Calculated properties

The band of the C-H stretch of CH bonded to two C and Ir (mixed with the antisymmetric C-H stretch of CH2 bonded to two C; 5 modes per cell) at the reacting site after the step O-H* + Ir(EtCp)(cod) → O-Ir(cod)* + EtCpH (cod = 1,5-cyclooctadiene) on α-cristobalite SiO2(101) with 4.9 single silanols per nm² (1.6 nm² cell) was studied in GGA-PBEsol (remark: such values missed their lab check in r2SCAN+rVV10; another conformer than in r2SCAN+rVV10; the product may have lower forms), where its intensity-weighted centroid of the harmonic frequencies equals 3005 1/cm.